DFT results

H-terminated Si(110) (one H per surface Si atom), band of the bend of SiH bonded to three Si (10 modes per cell) at the reacting site before the step Si-H* + MoO2Cl2 → Si-MoO2Cl* + HCl, 1.3 nm² surface cell by DFT-PBEsol → harmonic vibrational frequency (intensity-weighted average) 588 cm⁻¹
α-cristobalite SiO2(101) with a single-silanol density of 4.9 nm⁻², band of the antisymmetric Si-O stretch of O bonded to two Si (one mode per cell) at the reacting site before the step O-SiH2I* + H2O → O-SiH2(OH)* + HI (earlier: SiH2I2 binds at O-H and loses I as HI), 1.6 nm² surface cell by r2SCAN+rVV10 (remark: such values missed their lab check in r2SCAN+rVV10) → harmonic wavenumber 1172 cm⁻¹, harmonic wavenumber after deuteration (H → D) 1167 cm⁻¹
bare Ru(0001), band of the in-plane vibration of H bonded to three Ru (the lower in wavenumber of 2 such; one mode per cell) at the reacting site before the step Me* + H* → CH4 (earlier: CH4 dissociates at a bond to H), 1.0 nm² cell by r2SCAN+rVV10 (remark: such values missed their lab check in r2SCAN+rVV10) → harmonic wavenumber 763 cm⁻¹, harmonic wavenumber after deuteration (H → D) 541 cm⁻¹
bare AlN(10-10), band of the umbrella of CH3 bonded to Si (mixed with the umbrella of CH3 bonded to Al and Si; 2 modes per cell) at the reacting site after the step SiMe3(NMe2) → SiMe3* + NMe2*, 0.9 nm² surface cell by DFT-PBEsol (remark: the product may have lower forms) → harmonic vibrational frequency (intensity-weighted average) 1200 cm⁻¹